Calculated properties

Pt<sub>2</sub>MnZr in No. 47
functional: PBEsol
remark: not the ground state
a-axis length: 3.919 Å
b-axis length: 3.963 Å
cell parameter along the c axis: 3.973 Å
calculated density: 14.44 g/cm³
mean nearest-neighbour (NN) spacing: 2.787 Å
shortest Zr–neighbor distance in the first coordination shell: 2.787 Å

B<sub>4</sub>NP<sub>2</sub>As in No. 25, at 1 GPa
functional: r2SCAN+D3(BJ)
a-axis length: 3.084 Å
b-axis length: 6.908 Å
cell parameter along the c axis: 5.368 Å
calculated density: 2.819 g/cm³
mean nearest-neighbour (NN) spacing: 1.711 Å
shortest P–neighbor distance in the first coordination shell: 1.737 Å